Simulation summary

Gd5Ni2Sb [I4/mcm] / Meep, on r2SCAN+rVV10 / wire-grid extinction ratio at 248 nm: 24.5 dB / wire-grid transmittance at 248 nm: 45 %
Sc6VO12 [R-3] / Meep, on r2SCAN / wire-grid extinction ratio at 248 nm: 5.3 dB / wire-grid transmittance at 248 nm: 83 %
Fe3MnSi4 [R3], gap: HSE06, wavelength: 248, period: 100, width: 30, height: 150 / an index that was given by hand (remark: with an index that was given by hand) / wire-grid extinction ratio at 248 nm: 29.7 dB / wire-grid transmittance at 248 nm: 50 % / film's refractive index n at 248 nm: 1.96 / film's extinction coefficient k at 248 nm: 2.80
N4Y3Zr [Cmmm] / Meep, on r2SCAN / wire-grid extinction ratio at 248 nm: 17.3 dB / wire-grid transmittance at 248 nm: 57 %
La4SbTe7 [P-4m2] / Meep, on r2SCAN+rVV10 / wire-grid extinction ratio at 248 nm: 33.5 dB / wire-grid transmittance at 248 nm: 45 %
SiYZn [P6_3/mmc] / Meep, on r2SCAN / wire-grid extinction ratio at 248 nm: 30.1 dB / wire-grid transmittance at 248 nm: 47 %
Ba2FeO3Br [P4/nmm] / Meep, on r2SCAN+U+rVV10 with the gap of HSE06 / wire-grid extinction ratio at 248 nm: 13.6 dB / wire-grid transmittance at 248 nm: 62 %
Ba2IrO6Si [Fm-3m] / Meep, on r2SCAN / wire-grid extinction ratio at 248 nm: 10.0 dB / wire-grid transmittance at 248 nm: 67 %
AgFe2O12V3 [P-1] / Meep, on r2SCAN+U with the gap of HSE06 / wire-grid extinction ratio at 248 nm: 20.1 dB / wire-grid transmittance at 248 nm: 53 %
As6Ca5Sn2 [Pbam], gap: G0W0, wavelength: 248, period: 100, width: 30, height: 150 / Meep, on r2SCAN with the gap of G0W0 from r2SCAN / wire-grid extinction ratio at 248 nm: 35.0 dB / wire-grid transmittance at 248 nm: 45 %
LaScSi [I4/mmm] / Meep, on r2SCAN / wire-grid extinction ratio at 248 nm: 29.1 dB / wire-grid transmittance at 248 nm: 45 %
As3Se2 [R-3m] / Meep, on r2SCAN+rVV10 / wire-grid extinction ratio at 248 nm: 26.3 dB / wire-grid transmittance at 248 nm: 59 %
Fe2Ni5 [C2/c] / Meep, on r2SCAN / wire-grid extinction ratio at 248 nm: 18.8 dB / wire-grid transmittance at 248 nm: 45 %
Pd2CuCd [I4/mmm] / Meep, on r2SCAN / wire-grid extinction ratio at 248 nm: 18.4 dB / wire-grid transmittance at 248 nm: 42 %
O4TiV [Amm2] / Meep, on r2SCAN+U with the gap of HSE06 / wire-grid extinction ratio at 248 nm: 33.8 dB / wire-grid transmittance at 248 nm: 37 %
Cu2GePt5 [Cmmm] / Meep, on r2SCAN / wire-grid extinction ratio at 248 nm: 24.5 dB / wire-grid transmittance at 248 nm: 44 %
Ba2InNbO6 [Fm-3m] / Meep, on r2SCAN with the gap of HSE06 / wire-grid extinction ratio at 248 nm: 0.3 dB / wire-grid transmittance at 248 nm: 100 %